compound  space group  theory  computed lowest direct bandgap [eV]  computed E<sub>g</sub> (with SOC) [eV]
Cs<sub>2</sub>AgCuCl<sub>4</sub> (cesium silver copper chloride)  Fddd  HSE06  3.70  3.62